At the r2SCAN+D3(BJ)+SOC level, Sn3Se4Te2 (P-3m1) (-0.8% uniaxial strain along [11-20]) shows a density of states N(E) averaged over approximately EF ± 0.2 eV of 0.159 states/eV per atom. According to r2SCAN+SOC, CdGaZn2Li (I-4m2) has a density of states N(E) averaged over approximately EF ± 0.2 eV of 0.401 states/eV per atom.